Calculated properties

* orthorhombic Pb₂GeSSe₂ (space group Imm2, orthorhombic), cell parameters taken from Pb₂SnSSe₂: DFT (PBEsol) lowest zone-center optical phonon frequency (negative if imaginary) -96.16 1/cm
* hexagonal Sc₂SbBi (space group P6₃/mmc, hexagonal), (0001) biaxial strain, ε∥ = +1.5%, ε⊥ = 0: HSE06 hybrid DFT (remark: without LO-TO splitting) maximum zone-center phonon frequency (no LO-TO splitting) 252 1/cm
* trigonal Ga₆P₄AsSb (space group P3m1, trigonal): r2SCAN meta-GGA (remark: doubtful) c-axis lattice thermal conductivity at 300 K 14.14 W/(m·K)
* monoclinic Mg₂CoZn₂Hg (space group C2/m, monoclinic), cell parameters taken from Mg₂CoZn₂Cu: DFT (PBEsol) average DOS within approximately ±0.2 eV of the Fermi level 0.448 states/eV per atom
* Ca2Mg4Te3S3 (space group C2/m): GAM ΔEf -0.82 eV atom⁻¹
* rhombohedral Hf₄Pt₃NiGe₄ (space group R3m, rhombohedral): mTASK theoretical minimum direct band gap 1.727 eV
* rhombohedral Zr₃Si₃N₈ (space group R3̄m, rhombohedral): r²SCAN+rVV10 ΔEf -1.20 eV atom⁻¹
* WNi3 (space group I4/mmm): DFT (PBEsol) ΔEf -0.11 eV atom⁻¹
* MgScIrRh (space group F-43m): r2SCAN meta-GGA cell length a 6.308 Å, density ρ 9.641 g/cm3, average nearest-neighbor distance ⟨dNN⟩ 2.732 Å
* hexagonal Hf₂CrN (space group P6₃/mmc, hexagonal): DFT (PBEsol) (remark: not the ground state) polycrystalline shear wave velocity 2.789 km/s, Debye temperature (elastic) 377.1 K
* PbSi4O9 (space group C2): DD-PBE0 theoretical minimum direct band gap 6.166 eV
* Nb8Ir (space group I4/mmm): SevenNet-l3i5 (machine-learned potential) ΔEf -0.13 eV atom⁻¹
* orthorhombic CaAu (space group Cmcm, orthorhombic): r2SCAN meta-GGA volume per atom 25.3 Å3/atom
* cubic K₂SnH₆ (space group Fm3̄m, cubic): DFT-LDA volume per atom 13.6 Å3/atom
* tetragonal Ti₂Se (space group P4/nmm, tetragonal), cell parameters taken from Zr₂Se: revTPSS average DOS within approximately ±0.2 eV of the Fermi level 0.674 states/eV per atom
* Ag3Al (space group R-3m): MACE-MPA-0 (machine-learned potential) volume per atom 17.4 Å3/atom
* Ni2B (space group I4/mcm), -2% biaxial strain in the (001) plane: HSE03 theoretical band gap 0.00 eV; vs expt.: unstrained Ni2B (I4/mcm): band gap 0 eV (metallic, no gap)
* rhombohedral ordered Mg₀.₅Cd₀.₂₅Zn₀.₂₅O (space group R3̄m, rhombohedral), +3% uniaxial strain parallel to [0001]: DFT (PBEsol) theoretical band gap 1.59 eV
* tetragonal YCu₅Sb (space group P4/mmm, tetragonal), cell parameters taken from YPd₅Sb: optB88-vdW theoretical band gap 0.00 eV
* trigonal ordered Ga₀.₂₅Al₀.₇₅As₀.₅Sb₀.₅ (space group P3m1, trigonal): HSE06 hybrid DFT (remark: without LO-TO splitting) maximum zone-center phonon frequency (no LO-TO splitting) 375 1/cm
* cubic TaRuFeZn (space group F4̄3m, cubic): LAK net magnetization 0.42 μ_B/atom
* trigonal HgZn₅S₅Se (space group P3m1, trigonal): DFT (PBEsol) elastic tensor component C13 45.67 GPa, elastic tensor component C33 136.6 GPa, elastic tensor component C44 24.73 GPa, Voigt-Reuss-Hill Poisson ratio ν_VRH 0.322, isotropic aggregate VP 4.636 km/s, polycrystalline shear wave velocity 2.374 km/s
* LiCuH (space group P4/mmm): PET-OMat-S (machine-learned potential) (remark: doubtful: it relaxed to a cell whose proportions differ from the given one's by over 8%) ΔEf 0.01 eV atom⁻¹
* monoclinic ordered Ba₀.₅Ca₀.₅N₂ (space group C2, monoclinic), -3% equibiaxial strain in (001): r2SCAN meta-GGA longest Ca–neighbour distance in the first coordination sphere 2.768 Å, (001) out-of-plane strain 2.901 %